Simulation summary

1. Hf2TiVN in P4/mmm: SevenNet-0 (machine-learned potential) elastic constant C44 42.32 GPa, Poisson's ratio (Hill average) 0.347, longitudinal speed of sound in a polycrystal 4.841 km/s, transverse speed of sound in a polycrystal 2.345 km/s, elastic Debye temperature 306.3 K
2. Pd5GeP in P4/mmm: SevenNet-0 (machine-learned potential) elastic constant C44 36.15 GPa, Poisson's ratio (Hill average) 0.399, longitudinal speed of sound in a polycrystal 4.615 km/s, transverse speed of sound in a polycrystal 1.892 km/s, elastic Debye temperature 256.8 K